Calculated properties

C3Si (space group P3m1) | SevenNet-l3i5 (machine-learned potential) | formation energy per atom: 0.54 eV per atom
Ag₂CdGeSe₄ (space group I4̄2m, tetragonal) | PBE | formation energy per atom: -0.31 eV per atom
ScInO₃ (space group R3̄, rhombohedral), (0001)-plane biaxial strain: -1% | PBEsol (remark: without LO-TO splitting) | highest Γ-point phonon frequency: 618 cm⁻¹
Na₄TiP₂O₉ (space group Cmme, orthorhombic) | PBE | theoretical energy gap: 2.88 eV